{"compound": "nickel disilicide (NiSi2)", "space_group": "Fm-3m", "system": "single additional Al atom, having taken the site of one Si, which it pushed off", "method": "r2SCAN", "remark": "not checked against measurements; a lower pair with a displaced host atom isn't counted; the real crystal may never be dilute in its defects", "ΔEf relative to the most stable Al site (Ni-rich limit set by E_f = 0 for a native defect) [eV]": 4.55, "ΔEf relative to the most stable Al site (Si-rich limit set by E_f = 0 for a native defect) [eV]": 3.80, "defect formation energy relative to the lowest-energy Al site, with chemical potentials halfway between their extremes [eV]": 4.18}